Task: estimate the r²SCAN+rVV10 result for Pd adatom on a free-standing 1T-PtS2 monolayer containing a single top-layer S vacancy (adsorbed state for incidence from below) (remark: this method missed its lab check).
Answer: z (mid-plane of the sheet = 0) -2.40 Å

Q: What does LAK on r²SCAN geometries give for an O atom (bonded to 1 Ga and 2 Zn; to 1 In, 1 Ga and 2 Zn without the defect; 2.28 Å from the defect) at interstitial H (charge -1; as a hydroxyl; nearest metals Ga at 2.5 Å, Zn at 2.5 Å, Ga at 2.9 Å, Zn at 2.9 Å and Zn at 3.2 Å) in low-density a-InGaZnO4 model with ρ = 4.75 g·cm⁻³ (remark: such values missed their lab check; a learned potential made the glass; metals trap two of the electrons, and in HSE06 such forms are almost never as stable as charge +1; includes a lasting rearrangement of the glass)?
A: The nuclear quadrupole coupling constant C_Q of ¹⁷O is 4.40 MHz.

Task: estimate the r²SCAN+rVV10 result for tetrakis(dimethylamido)hafnium adsorbed on a full inhibitor layer of acetic acid (bound by AcOH → C2H3O2* + ½ H2; 7.6 per nm²) on bare Ru(0001) (1.57 nm² cell).
Answer: d_min(H_molecule–H_inhibitor) 2.26 Å, h(Hf) of the precursor above the uppermost heavy atom of the unperturbed layer 4.2 Å and net QTAIM (Bader) charge of the adsorbed species 0.01 e

Q: What does ωB97M-V/SMD//B3LYP-D4 give for the transition state in the aqueous cleavage of the Si-O bond of Si(CH3)(OH)2-OSi(OH)3 (a cluster model of a low-k organosilicate) by water (helped by H3PO4) (3 further explicit waters, etchant at 1 mol/L, direct path with no adduct; at this point: Si-O forms, Si-O breaks and 2 H transfers)?
A: The Si–O(leaving group) Wiberg bond index is 0.42, the q_IAO(central Si) is 1.78 e, the charge of the departing O atom in the intrinsic atomic orbital basis is -0.91 e and the WBI of the forming Si–O bond is 0.37.

Task: estimate the TASK result for C on Si's site near the interface of nitrided SiO2 on 4H-SiC(11-20) (2.3 Å into the 4H-SiC from interface 2, at a site bonded to 3 C + 1 N) (remark: one site in one model; the same calculation in HSE06 missed its lab check).
Answer: 0/-1 CTL referenced to the 4H-SiC VBM 2.90 eV

Task: estimate the PBEsol + transition-state theory with r²SCAN vibrations result for CuAl2 (copper dialuminide) in I4/mcm (0.2 at% Cu above stoichiometry) (remark: the same calculation in r2SCAN missed its lab check on diffusion in compounds; a lower path may exist).
Answer: Arrhenius activation energy of the c-axis mass-transport diffusion coefficient of Cu (not the tracer coefficient) at 300 °C 1.40 eV, base-10 logarithm of the net-transport diffusion coefficient of copper along [001], as distinct from its tracer value, in cm²/s at 100 °C -20.6, base-10 logarithm of the net-transport diffusion coefficient of copper along [001], as distinct from its tracer value, in cm²/s at 300 °C -14.0 and base-10 logarithm of the net-transport diffusion coefficient of copper along [001], as distinct from its tracer value, in cm²/s at 400 °C -12.2

Task: estimate the DFT-HSE06 result for ZrO2 (Pca2₁) (no applied stress or strain) (remark: not checked against measurements).
Answer: Hill-averaged bulk modulus 210 GPa and GH 110 GPa

Q: What does RPBE//rev-vdW-DF2 give for cyclo[CH(SiH3)CHCHCHCH]* → Cp(ads) + SiH3* on the Si-terminated (10-12) surface of TaSi2 (remark: an adsorbed state has a lower form, perhaps behind a barrier)?
A: The forward activation barrier from the adsorbed reactant is 0.21 eV.